Calculated properties

* reaction Al(CH3CH(CH2)CH3)2* + Ni(tmeda)Cl2* → Al(CH3CH(CH2)CH3)2Cl* + Ni(tmeda)Cl* on Al-terminated NiAl(100), tmeda: tetramethylethylenediamine: r2SCAN+rVV10//rev-vdW-DF2 (remark: the same calculation in rev-vdW-DF2 missed its lab check; the saddle has no imaginary mode on a rigid slab; the barrier may be far too high, as the path may not begin at the reactant's lowest pose) activation barrier from the separately adsorbed reactants 1.20 eV
* SiH₂Cl₂* on CoSi₂(111) (Si-terminated) with 5.4 Co per nm² pre-adsorbed, 1.12 nm² cell: RPBE//rev-vdW-DF2 (remark: the same calculation in rev-vdW-DF2 missed its lab check on clean surfaces; an adsorbed state may be short-lived; it may split as it lands; it binds differently on the clean surface) change in adsorption energy from the clean surface (positive if weaker) -1.58 eV
* amorphous HfO₂ with 6.7 F atoms/nm², Cl atom (in Cl5Si2; bonded to Si, and to Hf of the surface) of reacted Si2Cl6 (split into Cl5FSi2 (with F from the slab, on Hf) and Cl (on Hf)), coverage 0.84 per nm²: PBEsol ΔSCF on r2SCAN+rVV10 geometries (remark: not checked against measurements; one small patch, and a learned potential made the glass; the surface is metastable, as it has a lower form; other products may be lower) core-level Cl 2p3/2 binding-energy shift (relative to Cl bonded to Si in gaseous Si2Cl6) -0.04 eV
* amorphous multicomponent oxide with In, Ga and Zn cations in a mole ratio of 2:1:2, In atom (bonded to 5 O; 3.37 Å from the defect) at an O vacancy (charge 0; the missing O was bonded to 2 Ga and 1 Zn; nearest metals Ga at 1.3 Å, Zn at 1.9 Å, Ga at 2.7 Å, Zn at 2.8 Å and In at 3.4 Å): DFT-r2SCAN (remark: such values missed their lab check, which had only other elements; a learned potential made the glass; includes a lasting rearrangement of the glass) quadrupole coupling C_Q of ¹¹⁵In -178 MHz, field-gradient asymmetry η 0.28
* β-Si₃N₄, vanadium atom occupying a Si lattice site, charge -1, spin 1, about Cs symmetry, nucleus: N with 2 Si at 1.68 Å and 1 V at 1.88 Å, 1.88 Å from the atom with the most spin: DFT-HSE06 isotropic ¹⁴N hyperfine coupling a -4.19 MHz, axial ¹⁴N hyperfine coupling b (A∥ = a + 2b) 0.25 MHz, quadrupole coupling eQVzz/h of ¹⁴N 1.29 MHz, field-gradient asymmetry η 0.49, net spin on the atom (in its Voronoi cell) 0.008 electrons, net s spin on the atom (in its PAW sphere) -0.003 electrons
* amorphous gallium-zinc oxide (1:2 Ga:Zn), Ga atom (bonded to 4 O; 3.36 Å from the defect) at an O vacancy (charge +2; the missing O was bonded to 2 Ga and 1 Zn; nearest metals Zn at 2.8 Å, Ga at 2.9 Å, Ga at 3.0 Å, Zn at 3.0 Å and Ga at 3.3 Å): DFT-r2SCAN (remark: such values missed their lab check; a learned potential made the glass; includes a lasting rearrangement of the glass) quadrupole coupling C_Q of ⁷¹Ga -22.1 MHz, field-gradient asymmetry η 0.73
* alpha-Al₂O₃, (Ga_Al–V_O) defect complex, charge -1, spin 1/2, about C1 symmetry, nucleus: O with 4 Al at 1.83 to 2.00 Å, 2.9 Å from the atom with the most spin: PBEsol on HSE06 geometries isotropic ¹⁷O hyperfine coupling a -37.3 MHz, axial ¹⁷O hyperfine coupling b (A∥ = a + 2b) -3.77 MHz, quadrupole coupling eQVzz/h of ¹⁷O 2.08 MHz, net spin on the atom (in its Voronoi cell) 0.031 electrons
* W₂C (space group P3̄1m, #162), Li impurity, rich limits set by the pure elements or spontaneous vacancies, ignoring other compounds: optB86b-vdW on r2SCAN geometries (remark: the same calculation in r2SCAN missed its lab check) equilibrium activation energy of diffusion by W vacancies, from its most stable site (W-rich) 4.61 eV, equilibrium activation energy of diffusion by W vacancies, from its most stable site (C-rich) 4.53 eV